Calculated properties

With PBEsol, we obtain for YIrSi [Pnma] a formation energy from the elements of -1.1 eV per atom. Calculations on a (110) slab of Al$_{5}$NbRh$_{4}$ [P4/mmm] (film 6.3 angstroms in thickness) with r²SCAN yield an E$_{surf}$ of 2.1 J m⁻². With r²SCAN, we obtain for the V$_{\mathrm{Al}}$[0] defect in AlPd$_{4}$Ti$_{3}$ [Pmma] (supercell of 32 atoms) a mean radial displacement of the defect's first coordination shell (positive outward) of -0.008 Å and a maximum atomic displacement in the host lattice of 0.252 Å. Calculations on the Al$_{\mathrm{Ir}}$[0] defect in Al$_{4}$CoIrNi$_{2}$ [I4mm] (32-atom supercell, elemental reference states) with SCAN (remark: doubtful: it includes the strain energy of another functional's geometry) yield a defect formation energy of 2.6 eV. With LDA, we obtain for PPd$_{2}$ [P31m] a density of electronic states g(E) within roughly 0.4 eV on either side of the Fermi level of 0.522 states/eV per atom. With PBEsol, we obtain for Co$_{15}$Ga$_{8}$Mn$_{8}$Pd [F-43m] (remark: doubtful) a density of electronic states g(E) within roughly 0.4 eV on either side of the Fermi level of 0.642 states/eV per atom. Calculations on the (110) surface of LaOH [F-43m] (9.9 Å film) with r2SCAN+rVV10 yield an E$_{surf}$ of 1.0 J m⁻². Calculations on the V$_{\mathrm{Ge}}$[0] defect (site 3 of 6) in Ge$_{6}$Se$_{7}$Sn$_{2}$Te [Pm] (32-atom supercell, elemental reference states) with r2SCAN+rVV10 (remark: doubtful: the cells may differ in a second way, such as a distortion that only some of them made, so their differences needn't come from the stated change) yield a defect formation energy of 1.9 eV.